Computed values

Compound; Symmetry; Case; Functional; Remark; Magnetic moment [μB per atom]
Zr-Fe-Ir-In compound ZrFeIrIn; F-43m, #216; at the lattice parameters of TiFeIrIn; SOGGA; -; 0.00
manganese iron sulfide (MnFe2S4); C2/m, #12; -; HSE12; doubtful: the cells may be in different spin or electronic states, so their differences needn't come from the stated change; 0.75
BaRhSbO6; P312; -; HISS; -; 0.22
strontium molybdenum fluoride (SrMoF6); P312, #149; +0.8% biaxial strain parallel to (11-20); N12-SX; -; 0.25
Mg3Mn2HgSe6; P3m1; -; DFT-PBEsol; not the ground state; 0.83
titanium vanadium molybdenum oxide (TiV2MoO6); R3, #146; -; DFT-PBEsol; -; 0.21
potassium iron iodide (KFeI4); P-4, #81; -; DFT-PBEsol; -; 0.00
Y2Mn3FeAl4C2; Fmmm; -; DFT-PBEsol; -; 0.18
WCrSi2C4; P3m1, #156; -; DFT-HSE06; -; 0.30
strontium gadolinium oxide (SrGdO4); Cm, #8; at the lattice parameters of SrLaO4; PBEsol+SOC; doubtful: the cells may be in different spin or electronic states, so their differences needn't come from the stated change; 0.99
GeV2S4Se2; P-3m1, #164; -; r2SCAN+rVV10; -; 0.23
SrMn2NAs; Cmcm, #63; at the lattice parameters of CaMn2NAs; WC; -; 0.00